Simulation summary

## monoclinic (P21/c) ZrO2 with Ca on 3.12% of the cation sites and compensating vacancies on 1.56% of the O sites, clamped to the polar phase's (001) plane at +1% biaxial strain, in its own lowest orientation, one quasi-random Zr31CaO63 cell
HSE06 on r²SCAN+rVV10 geometries results
remark: not checked against measurements
calculated band gap (counting any defect levels): 5.23 eV

## amorphous SiO2 with 4.1 OH per nm², reaction O-H* + MoCl5 → O-MoCl4* + HCl at a full inhibitor layer of butylphosphonic acid (bound by BuPO3H2 + OH* → PC4H10O3* + H2O; 3.4 per nm²), less one molecule per cell,, 1.45 nm² cell, gas at 10 Pa
transition-state theory on rev-vdW-DF2//r²SCAN+rVV10 results
remark: not checked against measurements; from a constrained structure, not a true saddle; one patch of a glass that a learned potential made; the slab has a lower form; with estimated vibrations
log10 of the rate constant of the reaction from the adsorbed state in s⁻¹ (400 °C): -1.8

## N_O with added F near the a-Al2O3/a-InGaZnO4 interface, 0.2 Å into the amorphous InGaZnO4 from interface 1
HISS results
remark: one site in one model; a metastable level in HSE06; the glass itself may hold the carrier; the same calculation in HSE06 missed its lab check
transition level above valence band of amorphous InGaZnO4 (0/-1): 3.16 eV
transition level above valence band of amorphous InGaZnO4 (-1/-2): 3.06 eV

## H atom transfer from adsorbed TiHF3 to the Al-terminated Al3Ti(110) surface, leaving TiF3*
rev-vdW-DF2 results
Ti-H distance in the transition state (breaking bond): 3.09 Å
magnitude of the transition state's imaginary frequency (rigid slab): 372 cm-1
net Bader charge on the adsorbate in the transition state: -2.20 e
zero-point correction to the forward barrier: -0.09 eV

## GaAs, Cr_i
DD-RSH-CAM results
distance from the Cr atom to its nearest neighbour, Ga (charge +2): 2.66 Å
distance from the Cr atom to its nearest neighbour, As (charge +1): 2.55 Å

## near-interface trivalent silicon (two Si back bonds, one O back bond), HfO2 on Si(001), 0.6 Å into the Si from interface 2, the lower (001) face of Si against HfO2, total charge 0, reaction: Si-H + H′2 → Si-H′ + HH′
HISS results
remark: one path at one site in one model; the reactants have a lower arrangement; the same calculation in HSE06 missed its lab check
energy of the initial state relative to the neutral passivated site alone and H2 in the gas: 0.49 eV

## reaction Co(tmeda)Cl2* + H* → Co(tmeda)Cl* + HCl* on Si-terminated CoSi2(111), tmeda: tetramethylethylenediamine
rev-vdW-DF2 results
remark: this method puts whole depositions too far uphill
reaction energy (each species adsorbed separately): 0.11 eV

## 3-layer stack of GaSe in AbbA BaaB AbbA stacking, sites lettered from the bottom, anions in capitals
rev-vdW-DF2 results
remark: not checked against measurements
spacing between the facing atomic planes of layers 1 and 2 (from the bottom): 3.240 Å
spacing between the facing atomic planes of layers 2 and 3 (from the bottom): 3.240 Å